Calculated properties

hafnium at the Σ3 (111)[1-10] symmetric tilt grain boundary in fcc copper, 1 solute atom per 0.66 nm² by r²SCAN (remark: this method missed its lab check) -> segregation energy at the most stable site, relative to a substitutional site in bulk Cu (negative = favorable segregation) 0.05 eV